{"formula": "clean Co(0001) compared with amorphous SiO₂ with an OH density of 4.1 nm⁻²", "case": "initial uptake of tricarbonyl(trimethylenemethane)ruthenium after the inhibitor acetylacetone (enol) (100 Pa; a full layer wherever it stays), precursor supplied at 10 Pa", "xc": "transition-state theory on rev-vdW-DF2//r2SCAN+rVV10 (no better than guessing on published processes)", "remark": "this method missed its lab check on sticking probabilities; first steps on ideal surfaces, not a film's selectivity; one patch of a glass that a learned potential made; the reference surface relaxed to a lower form; the slab has a lower form; this approach missed its lab check on selectivity; uptake on Co(0001) is rough", "base-10 logarithm of the uptake rate on Co(0001) relative to SiO₂ at 150 °C": -13.1}